Simulation summary

Within r2SCAN, Cr5Rh6Ge in Immm, orthorhombic is found to have a plasma frequency ω_p of 2.73 eV, a Fermi-surface rms average of v_F of 2.25 ×10⁵ m/s, a product of resistivity and mean free path of 16.3 ×10⁻¹⁶ Ω m², a minimum plasma frequency of 1.94 eV, a largest intraband plasma frequency of 3.08 eV and a ρ × λ (best axis) of 12.7 ×10⁻¹⁶ Ω m².

YRhIrGa2 in I-4m2, tetragonal was studied in r2SCAN, where its plasma frequency ω_p equals 4.87 eV, its Fermi-surface rms average of v_F equals 6.33 ×10⁵ m/s, its product of resistivity and mean free path equals 14.0 ×10⁻¹⁶ Ω m², its minimum plasma frequency equals 4.21 eV, its largest intraband plasma frequency equals 5.97 eV and its ρ × λ (best axis) equals 10.1 ×10⁻¹⁶ Ω m².

La3AgAl3Sn2 in P-62m, hexagonal was studied in r2SCAN, where its plasma frequency ω_p equals 2.86 eV, its Fermi-surface rms average of v_F equals 4.32 ×10⁵ m/s, its product of resistivity and mean free path equals 26.8 ×10⁻¹⁶ Ω m², its minimum plasma frequency equals 2.39 eV, its largest intraband plasma frequency equals 3.07 eV and its ρ × λ (best axis) equals 23.6 ×10⁻¹⁶ Ω m².

Cu5Si2S7 in Cc, monoclinic was studied in r2SCAN, where its plasma frequency ω_p equals 1.28 eV, its Fermi-surface rms average of v_F equals 1.39 ×10⁵ m/s, its product of resistivity and mean free path equals 46.3 ×10⁻¹⁶ Ω m², its minimum plasma frequency equals 1.05 eV, its largest intraband plasma frequency equals 1.49 eV and its ρ × λ (best axis) equals 35.8 ×10⁻¹⁶ Ω m².

Within r2SCAN, VMoCo6 in P-6m2 is found to have a plasma frequency ω_p of 2.83 eV, a Fermi-surface rms average of v_F of 3.47 ×10⁵ m/s, a product of resistivity and mean free path of 25.8 ×10⁻¹⁶ Ω m², a minimum plasma frequency of 2.65 eV, a largest intraband plasma frequency of 3.17 eV and a ρ × λ (best axis) of 19.0 ×10⁻¹⁶ Ω m².

Within r2SCAN, LaYAgZn in F-43m, cubic is found to have a plasma frequency ω_p of 3.88 eV, a Fermi-surface rms average of v_F of 4.68 ×10⁵ m/s and a product of resistivity and mean free path of 15.6 ×10⁻¹⁶ Ω m².

Within r2SCAN, Dy2Al3Si2 in C2/m, monoclinic is found to have a plasma frequency ω_p of 4.30 eV, a Fermi-surface rms average of v_F of 7.08 ×10⁵ m/s, a product of resistivity and mean free path of 19.9 ×10⁻¹⁶ Ω m², a minimum plasma frequency of 3.87 eV, a largest intraband plasma frequency of 4.60 eV and a ρ × λ (best axis) of 18.0 ×10⁻¹⁶ Ω m².

ScGaGe in Cmcm, orthorhombic was studied in r2SCAN, where its plasma frequency ω_p equals 5.25 eV, its Fermi-surface rms average of v_F equals 6.06 ×10⁵ m/s, its product of resistivity and mean free path equals 12.4 ×10⁻¹⁶ Ω m², its minimum plasma frequency equals 4.23 eV, its largest intraband plasma frequency equals 6.78 eV and its ρ × λ (best axis) equals 7.81 ×10⁻¹⁶ Ω m².

Within r2SCAN, Zr2AgSn in P4/mmm is found to have a plasma frequency ω_p of 4.27 eV, a Fermi-surface rms average of v_F of 4.22 ×10⁵ m/s, a product of resistivity and mean free path of 12.1 ×10⁻¹⁶ Ω m², a minimum plasma frequency of 3.85 eV, a largest intraband plasma frequency of 4.46 eV and a ρ × λ (best axis) of 11.4 ×10⁻¹⁶ Ω m².

Cs4AgAuF in P21/m was studied in r2SCAN, where its plasma frequency ω_p equals 1.62 eV, its Fermi-surface rms average of v_F equals 2.68 ×10⁵ m/s, its product of resistivity and mean free path equals 52.7 ×10⁻¹⁶ Ω m², its minimum plasma frequency equals 1.43 eV, its largest intraband plasma frequency equals 1.84 eV and its ρ × λ (best axis) equals 40.2 ×10⁻¹⁶ Ω m².

Within r2SCAN, La2Pt3Ge4Si in P-4m2, tetragonal is found to have a plasma frequency ω_p of 3.70 eV, a Fermi-surface rms average of v_F of 5.39 ×10⁵ m/s, a product of resistivity and mean free path of 20.7 ×10⁻¹⁶ Ω m², a minimum plasma frequency of 2.72 eV, a largest intraband plasma frequency of 4.10 eV and a ρ × λ (best axis) of 17.5 ×10⁻¹⁶ Ω m².

V2As in Cmce, orthorhombic was studied in r2SCAN, where its plasma frequency ω_p equals 2.19 eV, its Fermi-surface rms average of v_F equals 2.42 ×10⁵ m/s, its product of resistivity and mean free path equals 26.7 ×10⁻¹⁶ Ω m², its minimum plasma frequency equals 1.08 eV, its largest intraband plasma frequency equals 2.61 eV and its ρ × λ (best axis) equals 18.4 ×10⁻¹⁶ Ω m².

Rh2In3 in P-3m1, trigonal was studied in r2SCAN, where its plasma frequency ω_p equals 5.60 eV, its Fermi-surface rms average of v_F equals 5.97 ×10⁵ m/s, its product of resistivity and mean free path equals 10.1 ×10⁻¹⁶ Ω m², its minimum plasma frequency equals 5.12 eV, its largest intraband plasma frequency equals 5.82 eV and its ρ × λ (best axis) equals 9.19 ×10⁻¹⁶ Ω m².

Within r2SCAN, CrPd2Pt5 in I4/mmm, tetragonal is found to have a plasma frequency ω_p of 4.55 eV, a Fermi-surface rms average of v_F of 2.97 ×10⁵ m/s, a product of resistivity and mean free path of 8.33 ×10⁻¹⁶ Ω m², a minimum plasma frequency of 3.79 eV, a largest intraband plasma frequency of 4.89 eV and a ρ × λ (best axis) of 7.38 ×10⁻¹⁶ Ω m².

Within r2SCAN, Ta5W3 in Cmmm, orthorhombic is found to have a plasma frequency ω_p of 6.94 eV, a Fermi-surface rms average of v_F of 5.90 ×10⁵ m/s, a product of resistivity and mean free path of 6.63 ×10⁻¹⁶ Ω m², a minimum plasma frequency of 6.36 eV, a largest intraband plasma frequency of 7.80 eV and a ρ × λ (best axis) of 5.32 ×10⁻¹⁶ Ω m².

InSn2Bi in I4/mmm, tetragonal was studied in r2SCAN+rVV10, where its plasma frequency ω_p equals 8.90 eV, its Fermi-surface rms average of v_F equals 12.9 ×10⁵ m/s, its product of resistivity and mean free path equals 8.36 ×10⁻¹⁶ Ω m², its minimum plasma frequency equals 8.57 eV, its largest intraband plasma frequency equals 9.06 eV and its ρ × λ (best axis) equals 8.23 ×10⁻¹⁶ Ω m².